Simulation summary

Compound  Symmetry  Case  Functional  E_vac − EF [eV]
CoTe2  Pnnm  (010) surface plane, 15.5 Å thick film  PBEsol  4.75
CoPtGeSi  Pmc21  (010) surface plane, 12.1 Å thick film  r2SCAN  4.65
HfWN2  P-6m2  (11-20) surface, 8.8 Å film  PBEsol  4.27
VWSi4  Cmmm  (010) surface plane, 3.9 Å thick film  PBE  4.47